DFT results

O interstitial defect in a low-density amorphous InGaZnO4 network (5.24 g cm⁻³), peroxide site, bond lengths at q = 0: O(1)–Ga 1.94 Å, O(1)–Ga 1.97 Å, O(2)–Zn 1.97 Å, O(2)–In 2.34 Å
functional: r2SCAN meta-GGA
remark: a learned potential made the glass; not checked against measurements, and a related check on crystals missed; a single hole may be bound too weakly; one site in one model; includes a lasting rearrangement of the glass
defect correlation energy U_eff: 0.17 eV